Q: What does G0W0+BSE give for KB2NbO6 (R-3)?
A: The ground-state direct-exciton binding energy is 1.314 eV, the excitation energy of the lowest-lying bright excitonic state is 4.525 eV and the RI at 589 nm (incl. excitons) is 1.862.